When substitutional nitrogen (N_O) with additional fluorine near the a-HfO2/a-In2O3 heterointerface (0.6 Å into the a-In2O3 from interface 1) is calculated with r²SCAN (remark: one site in one model; includes a wider rearrangement of the stack; an unsure charge correction; the defect moves or rebonds away from this site; its depth differs with its charge; not checked against measurements), the Eb(F) referenced to F interstitial 5.8 Å inside a-In2O3, bound > 0, EF = EV of a-In2O3 is 0.84 eV, the E_bind (> 0 if bound) relative to interstitial F 5.8 Å into amorphous In2O3, EF at mid-gap (a-In2O3) is 0.84 eV and the Eb (positive if bound) vs. interstitial F 5.8 Å into amorphous In2O3, EF at the conduction band minimum of amorphous In2O3 is 0.84 eV.